DFT results

Task: estimate the r2SCAN result for MnCu₅ (Cmmm, #65).
Answer: permittivity at 633 nm (ε1) -5.6 and permittivity at 633 nm (ε2) 12

Task: estimate the r2SCAN result for NbMnGaC (P-3m1).
Answer: electrons per atom (filled shells, Nb 4d) 4.1, band centre from the Fermi level (filled shells, Nb 4d) -3.41 eV, electrons per atom (filled shells, Mn 3d) 5.6, band centre from the Fermi level (filled shells, Mn 3d) -2.93 eV, electrons per atom (filled shells, Ga 4s) 1.2 and band centre from the Fermi level (filled shells, Ga 4s) -6.60 eV